Calculated properties

## GeHfTe₃ (space group Pnma, #62)
r2SCAN+rVV10 results
ΔH_f: -0.57 eV/atom

## Ni2TeS2 (space group P4/mmm)
r2SCAN+rVV10 results
ΔH_f: -0.16 eV/atom

## SiZr₆ (space group Fmmm, #69)
DFT (r2SCAN) results
ΔH_f: -0.32 eV/atom

## Ga₂InLaO₆ (space group P-31m, #162)
DFT (r2SCAN) results
ΔH_f: -2.20 eV/atom

## Re3Tc5OsGe (space group Pmn21)
DFT (r2SCAN) results
ΔH_f: -0.05 eV/atom

## AsPa₂S (space group P4/mmm, #123)
DFT (r2SCAN) results
ΔH_f: -1.44 eV/atom

## CdRu₃W₃ (space group Cm, #8)
DFT (r2SCAN) results
ΔH_f: 0.06 eV/atom

## Zn3Sb2P4 (space group Pna21)
r2SCAN+rVV10 results
ΔH_f: -0.14 eV/atom

## Br₆SiYb (space group P-1, #2)
r2SCAN+rVV10 results
ΔH_f: -1.40 eV/atom

## At₅GaMg (space group C2/m, #12)
r2SCAN+rVV10 results
ΔH_f: -0.60 eV/atom

## N₄WZr₂ (space group P-1, #2)
hybrid DFT (HSE06) results
ΔH_f: -1.21 eV/atom

## SbSeZn (space group R3m, #160)
r2SCAN+D4 results
ΔH_f: -0.19 eV/atom

## Ga5Ge3 (space group C2/m), no spin
DFT (r2SCAN) results
ΔH_f: 0.04 eV/atom

## Sb₂Sn₃Te₆ (space group R-3m, #166)
r2SCAN+rVV10 results
ΔH_f: -0.21 eV/atom

## As₂Mn₃ (space group Ibam, #72)
r2SCAN+rVV10 results
ΔH_f: -0.41 eV/atom

## BN₆P₃ (space group P1, #1)
DFT (r2SCAN) results
ΔH_f: -0.55 eV/atom